With DFT (PBEsol), we obtain for Ti<sub>2</sub>TaMo<sub>5</sub> (P4/mmm) an E<sub>form</sub> of -0.1 eV atom⁻¹.

With DFT-LDA, we obtain for Ti2TaSe2Te4 (P3m1) (remark: doubtful: it includes the strain energy of another functional's geometry) an E<sub>form</sub> of -0.6 eV atom⁻¹.